compound, case, functional, remark, result
α-cristobalite SiO2(101) surface with 4.9 single silanol groups per nm², "Si atom (in C8H23OSb2Si2; bonded to 3 C and Sb; one of 2 alike) of the adsorbed product of the step O-Sb(OEt)2* + Sb(SiMe3)3 → O-Sb(OEt)(Sb(SiMe3)2)* + SiMe3(OEt) (earlier: Sb(OEt)3 binds at O-H and loses OEt as EtOH), surface concentration Γ = 0.61 nm⁻²", HSE06 ΔSCF on r²SCAN+rVV10 geometries, "its lab check passed, but had no case like this; the product may have lower forms; less sure, as electrons probably drifted into a level that the hole pulls down", BE(Si 2p3/2) relative to E_vac of the surface prior to adsorption (single-line experimental calibration) 105.75 eV; E_B(Si 2p3/2) − E_B(substrate Si 2p3/2) -2.95 eV
"HF-adsorbed fluorinated m-HfO2(-111) (rearranged, with surface F, 6.1 HF/nm²)", "removal of one surface atom as H2O(g), cell area 1.31 nm²", rev-vdW-DF2//r²SCAN+rVV10, "not checked against measurements; a rebuilt layer, which a real surface needn't reach; an upper bound", "removal energy at the easiest site found, with any ligands taken from the surface 1.22 eV"